{"formula": "Sr(C3H3O4)(H2O)6⁺ (aq)", "case": "dodecahedral, singlet, ligand bound by 2 carboxyl O, protonated at carboxyl O; ligand, in any protonation state: malonate", "xc": "ωB97M-V/SMD//B3LYP-D4 with no outer waters", "lowest Wiberg bond order from Sr to the ligand's carboxyl O": 0.05, "highest Wiberg bond order from Sr to the ligand's carboxyl O": 0.06, "Wiberg bond order from Sr to water": 0.05}